Task: estimate the HSE06@PBE result for a sheet of HfSSe (P3m1, No. 156) (3 layers thick).
Answer: ionization potential 6.17 eV

Q: What does r2SCAN+rVV10 give for VCrO2Cl2 (Pmm2, No. 25)?
A: The largest spin moment on one atom is 2.958 μB.

Task: estimate the revPBE result for an ε-TaN(10-10) slab (P-62m, No. 189) (film thickness 7.5 Å) (remark: doubtful: it includes the strain energy of another functional's geometry).
Answer: surface energy 2.52 J/m2

Task: estimate the PBE result for a Ge-I(001) slab (7.2 Å film with H-terminated surfaces).
Answer: distance between the film's outermost nuclei other than H 5.640 Å and shortest distance between two atoms other than H 2.468 Å

Task: estimate the r2SCAN+rVV10 result for a neutral V(N) center (site 1 of 2) in BN (P-6m2, No. 187) (36 atoms/cell).
Answer: net spin moment of the cell 1 μB and largest spin moment on one atom 0.103 μB

Task: estimate the r2SCAN result for a sheet of Ti2WSSe5.
Answer: formation energy -0.96 eV/atom

Q: What does RPBE give for CsRbZn2Br6 (P-6m2) (remark: doubtful)?
A: The hole mass (harmonic mean over directions) is 1.661 m_e.

Task: estimate the LAK result for Hf4ZrN5 (I4/mmm) (remark: doubtful: it includes the strain energy of another functional's geometry).
Answer: formation energy -1.80 eV/atom

Task: estimate the MACE-MPA-0 (machine-learned potential) result for ordered Si2.5Ge0.5N4 (R-3m, No. 166).
Answer: energy of mixing from Ge3N4 and Si3N4 in the Fd-3m structure 26.04 meV/atom

Q: What does PBE give for a sheet of BiSbTe3?
A: The computed widest gap near the Fermi level is 0.825 eV and the computed gap between filled and empty levels is 0.825 eV.

Q: What does r2SCAN give for the (100) surface of θ-Al2O3 (C2/m) (17.4 Å film)?
A: The surface energy is 0.80 J/m2.
When Al2O3 (phase not stated) is measured, the mean surface energy is 0.9 J/m².

Q: What does PBEsol give for the (0001) surface of hexagonal WSi2 (P6222) (4.4 Å film)?
A: The surface energy is 2.34 J/m2.

Q: What does HSE06@PBE give for a neutral V(S) center (site 2 of 4) in Cd3Zn2S4Se (Cm, No. 8) (30 atoms/cell)?
A: The computed widest gap near the Fermi level is 1.629 eV and the computed gap between filled and empty levels is 1.629 eV.

Task: estimate the PBEsol result for ordered Ga0.5Al0.5Bi (P3m1, No. 156).
Answer: elastic constant C44 17.46 GPa

Q: What does WC give for a WSiC2(11-20) slab (R3m, No. 160) (film thickness 4.6 Å)?
A: The work function is 4.54 eV.

Q: What does LDA give for a Si(Ga) center in ordered In0.5Ga0.5S (P6_3mc, No. 186) (doped with 25% silicon and biaxially strained by +1.5% in the (0001) plane)?
A: The computed gap between filled and empty levels is 0.000 eV.

Task: estimate the MACE-MPA-0 (machine-learned potential) result for a neutral Cd vacancy (site 1 of 4) in Cd2HgS3 (P3m1) (36-atom cell, from the pure elements).
Answer: formation energy 3.06 eV

Task: estimate the rev-vdW-DF2 result for CoSb2Te4 (R-3m, No. 166).
Answer: density of states within about 0.2 eV of the Fermi level 0.588 states/eV per atom, spin polarisation near the Fermi level 14.76 % and largest spin moment on one atom 0.566 μB

Q: What does HSE06 give for Hf2SnS6 (P-1)?
A: The computed band gap is 1.54 eV.

Q: What does AM05 give for TiMo3C2N2 (P3m1, No. 156) (remark: doubtful: it includes the strain energy of another functional's geometry)?
A: The energy of mixing from TiMo3N4 and TiMo3C4 in the P-6m2 structure is -46.78 meV/atom.

Q: What does SCAN give for a neutral Ge(Si) center (next to 2 Ge, 2 Si and 8 Ti) in ordered TiSi0.75Ge0.25 (P2/m, No. 10) (32-atom host supercell, chemical potentials taken from the elemental phases) (remark: doubtful: it includes the strain energy of another functional's geometry)?
A: The formation energy is -0.07 eV.

Q: What does HSE06@PBE give for a zinc-blende InP(110) slab (F-43m, No. 216) (film thickness 6.3 Å)?
A: The electron affinity is 4.33 eV.
In experiments on the (110) surface of InP (F-43m), the electron affinity is 4.38 eV (single crystal, (110) face, photoelectric threshold minus gap).

Q: What does HSE06 give for a neutral Ga vacancy in In2GaN3 (C2/m) (under +2.25% of biaxial strain in the (10-10) plane ({211} on the underlying cubic axes), 24-atom cell)?
A: The computed gap between filled and empty levels is 0.000 eV, the net spin moment of the cell is 2.999 μB and the largest spin moment on one atom is 0.387 μB.

Task: estimate the PBEsol result for an ordered In0.8Ga0.2As(100) slab (Imm2, No. 44) (film thickness 8.6 Å).
Answer: ionization potential 4.88 eV

Q: What does PBE give for a neutral O(i) center in TaNbO5 (Pmm2, No. 25) (28 atoms/cell)?
A: The computed widest gap near the Fermi level is 0.976 eV and the computed gap between filled and empty levels is 0.976 eV.

Q: What does PBE give for an IrNiSi2(100) slab (Pmn2_1, No. 31) (film thickness 5.2 Å)?
A: The density of states within about 0.2 eV of the Fermi level is 0.444 states/eV per atom.

Task: estimate the SevenNet-l3i5+D3(BJ) (machine-learned potential) result for a corundum-type In2O3(0001) slab (R-3c, No. 167) (film thickness 9.7 Å).
Answer: surface energy 1.30 J/m2

Task: estimate the PBEsol result for a (100) film of FeCoNi (about 12 Å thick ({0001} on the underlying hexagonal axes), with Pt for the outermost Co).
Answer: density of states within about 0.2 eV of the Fermi level 1.125 states/eV per atom, spin polarisation near the Fermi level -12.22 % and largest spin moment on one atom 2.234 μB

Q: What does WC give for a ZrN(10-10) slab (P6_3/mmc, No. 194) (film thickness 8.2 Å)?
A: The density of states within about 0.2 eV of the Fermi level is 0.380 states/eV per atom.

Task: estimate the MS2 result for ordered Mg0.5Zn0.5O (Pmc2_1, No. 26) (remark: doubtful: it includes the strain energy of another functional's geometry).
Answer: formation energy -2.02 eV/atom

Q: What does MACE-MPA-0 (machine-learned potential) give for BaSrCu4B4O12 (I422, No. 97) (remark: not the ground state)?
A: The formation energy is -2.04 eV/atom.

Q: What does PBEsol give for a sheet of Sn2Ge2TeSe3?
A: The formation energy is -0.16 eV/atom.